crystal & case & functional & remark & result \\
\hline
one Ru atom on free-standing monolayer 1H-MoS2 with one S vacancy in the upper face, at 6% biaxial tension & where it lands from above, in a periodic sheet of 80 atoms & HSE06+rVV10 on r2SCAN+rVV10 geometries & - & E$_{HOMO}$ − E$_{vac}$ (atom side) -6.01 eV; E$_{LUMO}$ − E$_{vac}$ (atom side) -5.17 eV \\
Ca single atom on pristine 1T-phase PtSe$_2$ monolayer, free-standing & adatom at its adsorption site, supercell with 48 sheet atoms & r2SCAN+rVV10 & - & E$_{HOMO}$ − E$_{vac}$ (atom side) -4.18 eV; E$_{LUMO}$ − E$_{vac}$ (atom side) -3.65 eV \\
lone Ni atom on unsupported monolayer 1H-MoS$_2$ with one S vacancy on the upper face, under 2% in-plane biaxial tension & adsorbed from above, 80-atom sheet supercell & HSE06+rVV10 on r2SCAN+rVV10 geometries & - & E$_{HOMO}$ − E$_{vac}$ (atom side) -6.16 eV; E$_{LUMO}$ − E$_{vac}$ (atom side) -4.65 eV \\
single W atom on S-deficient freestanding monolayer 1H-WS$_2$, two neighbouring S atoms removed from the top surface & adsorbed from above, 79-atom sheet supercell & HSE06+rVV10 on r2SCAN+rVV10 geometries & - & E$_{HOMO}$ − E$_{vac}$ (atom side) -5.33 eV; E$_{LUMO}$ − E$_{vac}$ (atom side) -4.16 eV \\
Ti adatom on free-standing single-layer hexagonal BN with a four-atom vacancy (one N plus its three nearest neighbours) whose 6 rim atoms are singly H-terminated & adatom at its adsorption site, supercell with 74 sheet atoms & HSE06+rVV10 on r2SCAN+rVV10 geometries & - & E$_{HOMO}$ − E$_{vac}$ (atom side) -3.52 eV; E$_{LUMO}$ − E$_{vac}$ (atom side) -1.91 eV \\
one Al atom on free-standing pristine monolayer 1H-MoS2 & where it lands, in a periodic sheet of 81 atoms & r2SCAN+rVV10 & the spin state depends on the k-mesh & E$_{HOMO}$ − E$_{vac}$ (atom side) -4.29 eV; E$_{LUMO}$ − E$_{vac}$ (atom side) -4.21 eV \\
individual Ag atom on a free-standing 1H-MoSe$_2$ membrane with a single-atom Mo vacancy & adatom at its adsorption site, supercell with 80 sheet atoms & r2SCAN+rVV10 & - & E$_{HOMO}$ − E$_{vac}$ (atom side) -5.13 eV; E$_{LUMO}$ − E$_{vac}$ (atom side) -4.86 eV \\
single Ta atom on defective monolayer h-BN (free-standing, 4-atom vacancy: one N and its three first neighbours) & adatom at its adsorption site, supercell with 68 sheet atoms & r2SCAN+rVV10 & - & E$_{HOMO}$ − E$_{vac}$ (atom side) -5.90 eV; E$_{LUMO}$ − E$_{vac}$ (atom side) -4.64 eV \\
single Li atom on freestanding 1T-HfSe$_2$ monolayer with two Se vacancies at nearest sites on opposite faces & adatom at its adsorption site, supercell with 46 sheet atoms & r2SCAN+rVV10 & - & E$_{HOMO}$ − E$_{vac}$ (atom side) -4.61 eV; E$_{LUMO}$ − E$_{vac}$ (atom side) -4.50 eV \\
lone sodium adatom on suspended monolayer 1H-MoS$_2$ with one oxygen dopant replacing an S atom of the upper face & adsorbed from above, 81-atom sheet supercell & HSE06+rVV10 on r2SCAN+rVV10 geometries & the spin state depends on the k-mesh & E$_{HOMO}$ − E$_{vac}$ (atom side) -4.01 eV; E$_{LUMO}$ − E$_{vac}$ (atom side) -3.72 eV \\
Ru single atom on pristine 1H-phase MoTe$_2$ monolayer, free-standing & adatom at its adsorption site, supercell with 63 sheet atoms & HSE06+rVV10 on r2SCAN+rVV10 geometries & - & E$_{HOMO}$ − E$_{vac}$ (atom side) -5.07 eV; E$_{LUMO}$ − E$_{vac}$ (atom side) -3.68 eV \\
single Bi atom on freestanding monolayer 1H-MoS$_2$ with one Mo and its six coordinating S atoms removed & adatom at its adsorption site, supercell with 74 sheet atoms & r2SCAN+rVV10 & - & E$_{HOMO}$ − E$_{vac}$ (atom side) -5.64 eV; E$_{LUMO}$ − E$_{vac}$ (atom side) -5.47 eV \\
lone Ni atom on a substrate-free h-BN monolayer having a single vacancy at an B site & adatom at its adsorption site, supercell with 71 sheet atoms & HSE06+rVV10 on r2SCAN+rVV10 geometries & - & E$_{HOMO}$ − E$_{vac}$ (atom side) -6.07 eV; E$_{LUMO}$ − E$_{vac}$ (atom side) -4.27 eV \\
one Ir atom on free-standing monolayer 1H-MoS2 with O in place of one S of the upper face & where it lands from above, in a periodic sheet of 81 atoms & r2SCAN+rVV10 & - & E$_{HOMO}$ − E$_{vac}$ (atom side) -5.54 eV; E$_{LUMO}$ − E$_{vac}$ (atom side) -4.96 eV \\
single Cu atom on suspended single-layer 1H-WS$_2$ with one V_S in the top face & adsorbed from above, 80-atom sheet supercell & r2SCAN+rVV10 & - & E$_{HOMO}$ − E$_{vac}$ (atom side) -4.84 eV; E$_{LUMO}$ − E$_{vac}$ (atom side) -4.45 eV \\
one Cu atom on free-standing pristine monolayer h-BN, at 6% biaxial tension & where it lands, in a periodic sheet of 72 atoms & r2SCAN+rVV10 & - & E$_{HOMO}$ − E$_{vac}$ (atom side) -4.16 eV; E$_{LUMO}$ − E$_{vac}$ (atom side) -2.58 eV \\
Mo single atom on pristine 1H-phase WSe$_2$ monolayer, free-standing & adatom at its adsorption site, supercell with 81 sheet atoms & r2SCAN+rVV10 & - & E$_{HOMO}$ − E$_{vac}$ (atom side) -4.30 eV; E$_{LUMO}$ − E$_{vac}$ (atom side) -3.68 eV \\
one Ca atom on free-standing pristine monolayer 1H-MoS2 & where it lands, in a periodic sheet of 81 atoms & HSE06+rVV10 on r2SCAN+rVV10 geometries & the spin state depends on the k-mesh & E$_{HOMO}$ − E$_{vac}$ (atom side) -3.79 eV; E$_{LUMO}$ − E$_{vac}$ (atom side) -3.56 eV \\
one Sn atom on a free-standing 1H-MoS$_2$ sheet with a MoS3 vacancy complex cut from the top side, three S neighbours of the missing Mo being absent & adsorbed from above, 77-atom sheet supercell & HSE06+rVV10 on r2SCAN+rVV10 geometries & - & E$_{HOMO}$ − E$_{vac}$ (atom side) -5.78 eV; E$_{LUMO}$ − E$_{vac}$ (atom side) -4.93 eV \\
one gold atom on a suspended hexagonal BN single layer containing a double vacancy & adatom at its adsorption site, supercell with 70 sheet atoms & r2SCAN+rVV10 & - & E$_{HOMO}$ − E$_{vac}$ (atom side) -5.71 eV; E$_{LUMO}$ − E$_{vac}$ (atom side) -5.22 eV \\
Zr single atom on pristine 1T-phase PtSe$_2$ monolayer, free-standing & adatom at its adsorption site, supercell with 48 sheet atoms & HSE06+rVV10 on r2SCAN+rVV10 geometries & the spin state depends on the k-mesh & E$_{HOMO}$ − E$_{vac}$ (atom side) -4.16 eV; E$_{LUMO}$ − E$_{vac}$ (atom side) -3.70 eV \\
single Li atom on freestanding 1H-MoS$_2$ monolayer with an S divacancy formed by removing the top and bottom S atoms of one column & adatom at its adsorption site, supercell with 79 sheet atoms & HSE06+rVV10 on r2SCAN+rVV10 geometries & - & E$_{HOMO}$ − E$_{vac}$ (atom side) -5.39 eV; E$_{LUMO}$ − E$_{vac}$ (atom side) -4.17 eV \\
one Co atom on defect-free freestanding single-layer GaSe & adatom at its adsorption site, supercell with 64 sheet atoms & HSE06+rVV10 on r2SCAN+rVV10 geometries & - & E$_{HOMO}$ − E$_{vac}$ (atom side) -5.92 eV; E$_{LUMO}$ − E$_{vac}$ (atom side) -3.72 eV \\
lone titanium adatom on suspended monolayer 1H-MoS$_2$ with one oxygen dopant replacing an S atom of the upper face & adsorbed from above, 81-atom sheet supercell & HSE06+rVV10 on r2SCAN+rVV10 geometries & - & E$_{HOMO}$ − E$_{vac}$ (atom side) -4.67 eV; E$_{LUMO}$ − E$_{vac}$ (atom side) -3.92 eV \\
free-standing monolayer 1H-MoS2 with O in place of one S of the upper face & simulation cell: periodic layer of 81 atoms & r2SCAN+rVV10 & - & highest filled level relative to the vacuum (upper face) -6.13 eV; lowest empty level relative to the vacuum (upper face) -4.46 eV \\
GaSe monolayer, free-standing, with one top-side Se point vacancy and one Zn atom & adsorbed from above, 63-atom sheet supercell & HSE06+rVV10 on r2SCAN+rVV10 geometries & - & E$_{HOMO}$ − E$_{vac}$ (atom side) -5.78 eV; E$_{LUMO}$ − E$_{vac}$ (atom side) -3.83 eV \\